We ran DFT (r2SCAN) on a (001)-oriented surface of Mn2Au (I4/mmm) (top layer a half layer of Au, then Mn) and found that its Mn magnetic moment (topmost sites, within atomic spheres) is 4.18 μB.

When a (01-1)-oriented surface of CuWO4 (P-1) (top layer O, then Cu) is calculated with DFT (r2SCAN), the Cu magnetic moment (topmost sites, within atomic spheres) is 0.58 μB.

We ran r2SCAN+U on a (01-12)-oriented surface of BaNi2V2O8 (R-3) (top layer O, then Ni) and found that its Ni magnetic moment (topmost sites, within atomic spheres) is 1.61 μB.

We ran r2SCAN+rVV10 on a (010)-oriented surface of BaMnS2 (Cmcm) (top layer S, then Ba) and found that its Mn magnetic moment (topmost sites, within atomic spheres) is 3.96 μB.

When the (10-14) surface of rhombohedral La2NiMnO6 (R-3) (ending in 2 O over La2NiMnO2) is calculated with r2SCAN+U, the Mn magnetic moment (topmost sites, within atomic spheres) is 2.61 μB and the Ni magnetic moment (topmost sites, within atomic spheres) is 1.62 μB.

When a (110)-oriented surface of CrV2S4 (C2/m) (top layer S, then V) is calculated with DFT (r2SCAN), the V magnetic moment (topmost sites, within atomic spheres) is 0.75 μB and the Cr magnetic moment (topmost sites, within atomic spheres) is 3.13 μB.

We ran r2SCAN+rVV10 on a (110)-oriented surface of AgCr2Te4 (Fd-3m) (top layer a half layer of Cr, then Te) and found that its Cr magnetic moment (topmost sites, within atomic spheres) is 3.49 μB.

We ran r2SCAN+U on a (001)-oriented surface of beta-CrPO4 (Cmcm) (top layer a half layer of Cr, then O) and found that its Cr magnetic moment (topmost sites, within atomic spheres) is 2.33 μB.

We ran DFT (r2SCAN) on a (01-12)-oriented surface of PuS (R-3m) (top layer PuS, then PuS) and found that its Pu magnetic moment (topmost sites, within atomic spheres) is 4.93 μB.

When the (061) surface of Mn3Al2B2 (Cmmm) (ending in B over Mn) is calculated with DFT (r2SCAN), the Mn magnetic moment (topmost sites, within atomic spheres) is 3.06 μB.

We ran DFT (r2SCAN) on a (100)-oriented surface of HoMnSi (Pnma) (top layer Si, then Mn) (remark: 4f moments left out) and found that its Mn magnetic moment (topmost sites, within atomic spheres) is 3.54 μB.

We ran DFT (r2SCAN) on a (10-11)-oriented surface of LaCrGe3 (P6_3/mmc) (top layer a half layer of Cr, then La) and found that its Cr magnetic moment (topmost sites, within atomic spheres) is 3.62 μB.

When a (101)-oriented surface of CaNiP2O7 (P-1) (top layer 2 O, then Ni) is calculated with r2SCAN+U, the Ni magnetic moment (topmost sites, within atomic spheres) is 1.68 μB.

When the (101) surface of BaFe2P2 (I4/mmm) (ending in P over Fe) is calculated with DFT (r2SCAN), the Fe magnetic moment (topmost sites, within atomic spheres) is 2.56 μB.

We ran DFT (r2SCAN) on the (10-10) surface of FeTi3S6 (P-31c) (ending in half a plane of Fe2S4 over Ti3S4) and found that its Fe magnetic moment (topmost sites, within atomic spheres) is 3.04 μB.

When a (101)-oriented surface of SrCo2Ge2 (I4/mmm) (top layer a half layer of Sr, then Co) is calculated with DFT (r2SCAN), the Co magnetic moment (topmost sites, within atomic spheres) is 1.64 μB.

When a (11-26)-oriented surface of rhombohedral Cr2S3 (top layer 3 S, then Cr) is calculated with DFT (r2SCAN), the Cr magnetic moment (topmost sites, within atomic spheres) is 2.58 μB.

When a (100)-oriented surface of MnCo2Al3 (P4/mmm) (top layer a half layer of MnCo2, then 3 Al) is calculated with DFT (r2SCAN), the Mn magnetic moment (topmost sites, within atomic spheres) is 4.11 μB and the Co magnetic moment (topmost sites, within atomic spheres) is 1.49 μB.

When a (001)-oriented surface of Bi2InCrO6 (P2_1/c) (top layer BiO, then O) is calculated with r2SCAN+U, the Cr magnetic moment (topmost sites, within atomic spheres) is 2.39 μB.

When a (001)-oriented surface of Ba2CrO4 (P2_1/c) (top layer Ba, then O, pattern: 1 of 2 that end so) is calculated with r2SCAN+U, the Cr magnetic moment (topmost sites, within atomic spheres) is 1.47 μB.

We ran DFT (r2SCAN) on a (010)-oriented surface of BaRuO4 (P2_1/c) (top layer a half layer of O, then O, BaRuO, O, O, BaRuO, O, 2 O and O) and found that its Ru magnetic moment (topmost sites, within atomic spheres) is 0.78 μB.

We ran DFT (r2SCAN) on a (10-11)-oriented surface of NiAs-type CrSe (top layer a half layer of Cr, then Se) and found that its Cr magnetic moment (topmost sites, within atomic spheres) is 3.74 μB.

When a (131)-oriented surface of NiPSe3 (C2/m) (top layer P, then Ni2Se6) is calculated with r2SCAN+rVV10, the Ni magnetic moment (topmost sites, within atomic spheres) is 0.74 μB.

When a (001)-oriented surface of FeCr2Se4 (C2/m) (top layer Se, then Cr) is calculated with DFT (r2SCAN), the Cr magnetic moment (topmost sites, within atomic spheres) is 2.81 μB and the Fe magnetic moment (topmost sites, within atomic spheres) is 3.43 μB.

We ran DFT (r2SCAN) on a (20-1)-oriented surface of Cu2UO2(PO4)2 (C2/m) (top layer O, then P, 2 O and O) and found that its Cu magnetic moment (topmost sites, within atomic spheres) is 0.68 μB.

When a (01-13)-oriented surface of beta-Ni(OH)2 (top layer H (out of NiH2), then O, NiH (out of NiH2) and O) is calculated with r2SCAN+U+rVV10, the Ni magnetic moment (topmost sites, within atomic spheres) is 1.68 μB.

When a (0001)-oriented surface of NiPdF6 (R-3) (top layer a half layer of Ni, then 3 F) is calculated with r2SCAN+U, the Ni magnetic moment (topmost sites, within atomic spheres) is 1.73 μB.

When a (100)-oriented surface of Cu2NiF5 (Cmcm) (top layer Cu2NiF5, then Cu2NiF5) is calculated with DFT (r2SCAN), the Cu magnetic moment (topmost sites, within atomic spheres) is 0.37 μB and the Ni magnetic moment (topmost sites, within atomic spheres) is 1.66 μB.

We ran DFT (r2SCAN) on a (001)-oriented surface of CeNiGa6 (P4/mmm) (top layer a half layer of Ce, then Ga) and found that its Ce magnetic moment (topmost sites, within atomic spheres) is 0.97 μB.

We ran r2SCAN+U on a (001)-oriented surface of BaW2O6 (C2/m) (top layer a half layer of Ba, then 3 O) and found that its W magnetic moment (topmost sites, within atomic spheres) is 0.43 μB.

When a (11-2)-oriented surface of MnVF5 (C2/c) (top layer 2 F, then F) is calculated with r2SCAN+U, the Mn magnetic moment (topmost sites, within atomic spheres) is 4.19 μB and the V magnetic moment (topmost sites, within atomic spheres) is 1.54 μB.

When a (100)-oriented surface of Na2UO2(BO3) (Cmcm) (top layer Na (out of NaO), then O (out of NaO) and UO3B) is calculated with r2SCAN+U, the U magnetic moment (topmost sites, within atomic spheres) is 0.79 μB.